According to HSE06 ΔSCF on r2SCAN+rVV10 geometries, a surface Mg atom (bonded to 4 O, and to O of the adsorbate; level with the adsorbate-free surface's top heavy atom; one of 3 alike) beside intact adsorbed Mo(CO)6 on bare MgO(100) (coverage 0.71 per nm²) (remark: its lab check passed, but had no case like this; its calibration, in a metal, may not carry over; a bond of the surface opens) has a binding energy Eb of the magnesium 2p3/2 level with respect to the vacuum level of the surface without adsorbates (calibrated to one measured line) of 54.14 eV.